Calculated properties

According to r2SCAN+rVV10, an isolated slab with 8 metal-atom layers built from bulk ferroelectric Pca21 HfO2 in the (101) orientation (top and bottom surfaces each with 4 adsorbed H2O per 36 Å² cell, polar direction c) (remark: not checked against measurements; includes the effect of the field from its faces' net charge; it may have no barrier to the lower form; only metastable) has an E_rel with respect to the lowest minimum located for this film of 98 meV per cation.